Na2LiAuO2 (space group Fmmm) by DFT (r2SCAN) → calculated least direct gap 2.58 eV